At the DFT (PBEsol) level, La-doped polar orthorhombic Hf0.5Zr0.5O2 (Pca2₁) with La on 6.25% of cation sites and charge-compensating vacancies on 1.56% of O sites ((001) thin film, +3% epitaxial strain, one Hf15Zr15La2O63 SQS supercell, lowest unconstrained path found for ferroelectric switching of 32 f.u.) (remark: not checked against measurements) shows a transition-state energy for polarization switching, relative to the initial polar state of 36.6 meV per formula unit.
According to ωB97M-V//ωB97X-D3(BJ), gaseous Hf(MeCp)Me(OMe) (name: methoxo(methyl)(methylcyclopentadienyl)hafnium) has a proportion of Hf 5d character in the vertically ionised molecular orbital of 65 %, a proportion of Hf 6s character in the vertically ionised molecular orbital of 24 %, a proportion of C 2p character in the vertically ionised molecular orbital of 6 %, a residual weight of the vertically ionized orbital after projecting out the occupied free-atom shells of 5 % and an RMS radius of the orbital vacated by vertical ionization of 1.7 angstrom.
According to r2SCAN+rVV10//rev-vdW-DF2, aluminum–ligand bond scission Al(N(CH3)2)(CH3)* → Al(CH3)* + N(CH3)2* on Al/Sc-terminated Al3Sc(111) (remark: the same calculation in rev-vdW-DF2 missed its lab check; the saddle has no imaginary mode on a rigid slab) has a reaction barrier measured from the adsorbed reactant of 0.75 eV.
At the r2SCAN meta-GGA level, an O atom (neighbours Zn at 1.87 Å (which has 4 O), Ga at 1.90 Å (5 O), In at 2.12 Å (6 O)) in amorphous InGaZnO4 (cooled at 3 K/ps) (defect-free, quenched sample 3) (remark: not checked against measurements; a learned potential made the glass) shows an O 1s BE shift (initial state only) vs. mean O BE of the defect-free film of -0.52 eV.
At the r2SCAN on HSE06 geometries level, a N substitutional on O in α-Al2O3 (+2 charge state, S = 1/2, symmetry close to C1) shows a sum of Al atomic spin populations of 0.02 electrons, a sum of N atomic spin populations of 0.70 electrons and a sum of O atomic spin populations of 0.28 electrons.
At the ωB97M-V//ωB97X-D3(BJ) level, the gas-phase dissociative electron attachment e⁻ + HfF4(NMe3) → HfF3(NMe3) + F⁻ (remark: not checked against measurements) shows a 0 K thermochemical threshold energy of 3.75 eV.
According to PBEsol on r2SCAN+rVV10 geometries, an unsupported (-111) nanosheet comprising 6 cationic layers of m-ZrO2 (P21/c) (bare, doped with 1 Si for Zr per 44 Å² cell, dopants in the outermost cation layer) (remark: the same calculation in r2SCAN+rVV10 missed its lab check) has a segregation energy, E(Si at this site) − E(Si at slab center) of -1.111 eV per Si.
According to r2SCAN meta-GGA, interstitial C at the asymmetric 64° grain boundary (8 -9 1 12)/(3 2 -5 -18) in hcp Ru (site ranked 78 of 106 from the most stable by a learned potential, 0.8 solute atoms per nm²) (remark: not checked against measurements; it moved off that site as it relaxed) has a segregation energy vs. lowest-energy bulk site in Ru (E_seg < 0: bound) of -0.72 eV.
At the HSE06-D3(BJ)//r2SCAN+rVV10 level, the etch step (*Si)2(*SiF)SiF + HF(g) → (*Si)(*SiF)SiF2 + *SiH (HF breaking the Si-Si back bond; doped with P; P in place of a subsurface Si, two bonds from the site) on F/Si(100)-(2×1) with F-Si-Si-F dimers (lateral cell size: 1.18 nm²) (remark: not checked against measurements; a state is metallic, and so sensitive to the k-mesh; for very heavy doping, and the dopant's effect is uncertain by about 0.1 eV; its electronic state is in doubt) shows a reaction energy from separated reactants to product of -0.39 eV.
According to HSE06 + one-dimensional multiphonon theory, a missing Hf atom in zircon-type HfSiO4 (net spin moment: 2 μB for charge +2, 1 μB for charge +1, metastable defect configuration for charge +1) (remark: from an extrapolated curve; such values missed their lab check badly, and real capture can be far faster) has a hole trapping cross-section at 300 K, direct multiphonon mechanism, trap charge +1 before capture of 1.8e-19 cm², a hole trapping cross-section at 150 K, direct multiphonon mechanism, trap charge +1 before capture of 8.7e-21 cm², a hole trapping cross-section at 450 K, direct multiphonon mechanism, trap charge +1 before capture of 8.2e-19 cm², a nonradiative hole capture coefficient at 300 K, direct multiphonon emission, for a centre initially in charge state +1 of 1.1e-12 cm³/s and an Ea(σp) near 300 K, q = +1 before capture of 0.10 eV.
According to HSE06 on r2SCAN geometries, a Ga atom (with a share of the trapped electrons; neighbours O at 1.84, 1.89 and 1.96 Å; nearest metal Zn at 2.35 Å; 3.86 Å from the defect) at interstitial H (charge -1; as a hydroxyl; nearest metals Zn at 2.4 Å, Zn at 2.4 Å, Zn at 2.4 Å, Ga at 2.9 Å and Zn at 2.9 Å) in amorphous Ga-Zn oxide (Ga:Zn = 1:5) (remark: such values missed their lab check; a learned potential made the glass; metals trap two of the electrons, and in HSE06 such forms are almost never as stable as charge +1) has a ⁷¹Ga quadrupolar coupling constant C_Q of -26.8 MHz and an electric field gradient asymmetry parameter of 0.49.
According to LAK on r2SCAN geometries, an In atom (neighbours O at 2.10, 2.15, 2.19, 2.30, 2.36 and 2.38 Å; nearest metal Zn at 3.07 Å; 2.57 Å from the defect) at interstitial H (charge +1; as a hydroxyl; nearest metals Zn at 2.5 Å, In at 2.6 Å, In at 2.7 Å, In at 3.1 Å and Ga at 3.2 Å) in amorphous mixed oxide of indium, gallium and zinc in the atomic proportions 5:1:6 (remark: such values missed their lab check, which had only other elements; a learned potential made the glass) has a C_Q (e²qQ/h) of ¹¹⁵In of 179 MHz and an electric field gradient asymmetry parameter of 0.70.
At the HSE06//r2SCAN+rVV10 level, the reaction O(surface) + H2S(g) → S(surface) + H2O(g) on rearranged form of bare monoclinic HfO2(001), after replacing 11.4 O per nm² by S (in-plane supercell area: 1.05 nm2) (remark: not checked against measurements; a rebuilt layer, which a real surface needn't reach) shows a cumulative average reaction energy up to this coverage, starting from zero of 0.35 eV and a coverage-averaged reaction energy, 8.5 nm⁻² → this coverage of 0.70 eV.
At the r2SCAN+rVV10 level, the reaction N-H* + RuCpEt(CO)2 → N-RuEt(CO)2* + CpH (RuCpEt(CO)2 = dicarbonyl(cyclopentadienyl)(ethyl)ruthenium) on amorphous Si3N4, surface groups: 4.3 NH2/nm² + 4.3 NH/nm² (1.16 nm² periodic slab model) (remark: this method missed its lab check on barriers; a higher saddle may lie on the way; its edge-sharing tetrahedra may be unusually reactive; one patch of a glass that a learned potential made; the slab has a lower form) shows a ΔE‡ (from the adsorbed state) of 1.68 eV and a transition-state level, with the zero of energy at the separated reactants of 0.87 eV.
According to DFT (PBEsol), an Au substitutional in alpha-Co has a local magnetic moment on the solute atom of 0.2 μB and a defect-induced change in total magnetic moment of -1.6 μB.
According to ωB97M-V//ωB97X-D3(BJ), gaseous Ir(MeCp)(CO)⁻ (anion of: carbonyl(methylcyclopentadienyl)iridium) has a ground-state 2S + 1 value of 2.